crystal  space group  theory  result
half-Heusler IrHfAs  F-43m  r²SCAN  crystallographic density D<sub>x</sub> 13.10 g/cm3; cohesive energy per atom 6.48 eV per atom; electronic density of states at the Fermi level N(E<sub>F</sub>) 0.004 per eV per atom
rhombohedral Sc<sub>3</sub>HfC<sub>2</sub> (scandium hafnium carbide)  R-3m  r²SCAN  crystallographic density D<sub>x</sub> 5.42 g/cm3; E<sub>hull</sub> (compound itself excluded from the hull) 7 meV/atom; cohesive energy per atom 6.26 eV per atom; electronic density of states at the Fermi level N(E<sub>F</sub>) 0.31 per eV per atom
ZnAl31As31Po  R3m  GGA-PBEsol  crystallographic density D<sub>x</sub> 3.86 g/cm3; E<sub>hull</sub> (compound itself excluded from the hull) 14 meV/atom
MnHf29N40  Cm  r²SCAN  crystallographic density D<sub>x</sub> 10.47 g/cm3; E<sub>hull</sub> (compound itself excluded from the hull) 53 meV/atom; cohesive energy per atom 7.19 eV per atom